Calculated properties

Compound; System; Theory; Remark; Result
otherwise H-saturated Si(001)(2×1); reaction P(SiH3)3(g) → P(SiH3)2* + SiH3* (dissociative adsorption) at the two atoms of one dimer (bare Si and bare Si), A = 2.36 nm² per surface cell; RPBE//r2SCAN+rVV10; r2SCAN+rVV10 missed its lab check on barriers; "activation energy with respect to the adsorbed reactant 0.15 eV; apparent barrier referenced to separated reactants -0.10 eV; reverse activation barrier E_a(rev) 1.30 eV"
methylated amorphous SiO2 (a model of SiOCH), with 2.8 Si-CH3 and 1.4 OH per nm²; "reaction tBuCOOH → C5H10O2(CH3)* (in which the surface's Si-C bond parts, with what it took from the surface in brackets; tBuCOOH = pivalic acid), 1.45 nm² cell"; HSE06-D3(BJ)//r2SCAN+rVV10; "r2SCAN+rVV10 missed its lab check on barriers; one patch of a glass that a learned potential made; the slab may have a lower form"; "energy barrier with respect to the adsorbed state 3.40 eV; transition-state energy referenced to the reactants at infinite separation 2.47 eV"
β-Si3N4(10-10) with 4.5 NH2 and 4.5 NH per nm²; etch step (*N)3Si(NH2) + HF(g) → (*N)3SiF + NH3(g) (HF replacing NH2, with a neighbouring group of the surface as the proton's relay), 1.32 nm² cell; HSE06-D3(BJ)//r2SCAN+rVV10 with a CCSD(T) cluster correction; "r2SCAN+rVV10 missed its lab check on barriers; a higher saddle may lie on the way; the saddle covers only part of the step"; "reaction barrier measured from the adsorbed initial state 0.68 eV; ΔE‡ measured from the separated reactants -0.01 eV; E(TS) − E(adsorbed products) 1.41 eV"
amorphous HfO2 with 6.7 OH per nm²; "reaction C4H9S* + H2O → BuSH + OH* at a full inhibitor layer of butanethiol (bound by BuSH + OH* → C4H9S* + H2O; 3.3 per nm²), 1.19 nm² cell"; optB88-vdW//r2SCAN+rVV10; "r2SCAN+rVV10 missed its lab check on layers' densities and losses; from a constrained structure, not a true saddle; one patch of a glass that a learned potential made"; "energy barrier with respect to the adsorbed state 0.77 eV; transition-state energy referenced to the reactants at infinite separation 0.17 eV"
otherwise H-saturated Si(001)(2×1); "reaction SiH2CH3* + H* → SiH2* + CH4(g) (elimination from an adsorbed fragment; the group's CH3 leaves with the other site's H) at neighbouring atoms of two dimers in one row (Ge-SiH2CH3 and Ge-H), A = 2.36 nm² per surface cell"; HSE06-D3(BJ)//r2SCAN+rVV10; not checked against measurements; energy barrier 2.51 eV